According to rev-vdW-DF2, EtSH adsorbed on Ru(0001), with a quarter layer of O in hcp hollows (2×2) (0.99 intact molecules per nm²) has a minimum S-Ru distance between adsorbate S and surface Ru of 2.41 angstrom. According to rev-vdW-DF2, MeSH adsorbed on bare RuAl(110) (1.00 intact molecules per nm²) (remark: at best metastable, as a reacted form is lower in r2SCAN+rVV10) has a minimum S-Ru distance between adsorbate S and surface Ru of 2.32 angstrom. According to vdW-DF2, HexSH adsorbed on bare RuO2(110) (0.85 intact molecules per nm²) (remark: at best metastable, as a reacted form is lower in r2SCAN+rVV10) has a minimum S-Ru distance between adsorbate S and surface Ru of 2.54 angstrom.